Within DFT (r2SCAN), AlHfNb$_{2}$ (P2$_{1}$/m, monoclinic) is found to have a 5d orbital population per Hf atom (occupied states) of 3.0, a centre of gravity of the occupied Hf 5d states with respect to the Fermi energy of -1.63 eV, a 4d orbital population per Nb atom (occupied states) of 4.3, a centre of gravity of the occupied Nb 4d states with respect to the Fermi energy of -1.83 eV, a 3p orbital population per Al atom (occupied states) of 2.3 and a centre of gravity of the occupied Al 3p states with respect to the Fermi energy of -2.32 eV.
Within r²SCAN+rVV10, Ag$_{3}$Br$_{12}$PaRb$_{2}$ (R$\bar{3}$m, rhombohedral) is found to have a 4p orbital population per Rb atom (occupied states) of 6.0, a centre of gravity of the occupied Rb 4p states with respect to the Fermi energy of -11.06 eV, a 4d orbital population per Ag atom (occupied states) of 9.7, a centre of gravity of the occupied Ag 4d states with respect to the Fermi energy of -3.36 eV, a 6d orbital population per Pa atom (occupied states) of 2.6 and a 5f orbital population per Pa atom (occupied states) of 1.6.
NbRuGe (P-62m) was studied in DFT (r2SCAN), where its 4d orbital population per Nb atom (occupied states) equals 4.2, its centre of gravity of the occupied Nb 4d states with respect to the Fermi energy equals -2.78 eV, its 4d orbital population per Ru atom (occupied states) equals 7.4, its centre of gravity of the occupied Ru 4d states with respect to the Fermi energy equals -2.83 eV, its 4s orbital population per Ge atom (occupied states) equals 1.2 and its centre of gravity of the occupied Ge 4s states with respect to the Fermi energy equals -10.01 eV.
Within DFT (r2SCAN), BiCa$_{2}$O$_{6}$Sc (P2$_{1}$/c, monoclinic) is found to have a 2p orbital population per O atom (occupied states) of 5.1 and an occupied O 2p band center relative to the valence band maximum of -1.39 eV.
Within DFT (r2SCAN), As$_{2}$MgNi$_{4}$ (P4$_{2}$/mnm, tetragonal) is found to have a 3d orbital population per Ni atom (occupied states) of 8.9, a centre of gravity of the occupied Ni 3d states with respect to the Fermi energy of -2.09 eV, a 4s orbital population per As atom (occupied states) of 1.7, a centre of gravity of the occupied As 4s states with respect to the Fermi energy of -12.62 eV, a 4p orbital population per As atom (occupied states) of 4.1 and a centre of gravity of the occupied As 4p states with respect to the Fermi energy of -5.10 eV.
CuGaNb$_{6}$ (Pm$\bar{3}$, cubic) was studied in DFT (r2SCAN), where its 4d orbital population per Nb atom (occupied states) equals 4.3, its centre of gravity of the occupied Nb 4d states with respect to the Fermi energy equals -1.98 eV, its 3d orbital population per Cu atom (occupied states) equals 9.6, its centre of gravity of the occupied Cu 3d states with respect to the Fermi energy equals -3.39 eV, its 4s orbital population per Ga atom (occupied states) equals 1.0 and its centre of gravity of the occupied Ga 4s states with respect to the Fermi energy equals -7.21 eV.
alpha-ThSi2-type Ge$_{2}$La was studied in DFT (r2SCAN), where its 4p orbital population per Ge atom (occupied states) equals 2.7 and its centre of gravity of the occupied Ge 4p states with respect to the Fermi energy equals -3.36 eV.
Al$_{2}$Ti$_{3}$Zn (P4/mmm, tetragonal) was studied in DFT (r2SCAN), where its 3d orbital population per Ti atom (occupied states) equals 3.0, its centre of gravity of the occupied Ti 3d states with respect to the Fermi energy equals -1.58 eV, its 3d orbital population per Zn atom (occupied states) equals 9.9, its centre of gravity of the occupied Zn 3d states with respect to the Fermi energy equals -7.35 eV, its 3p orbital population per Al atom (occupied states) equals 2.5 and its centre of gravity of the occupied Al 3p states with respect to the Fermi energy equals -3.10 eV.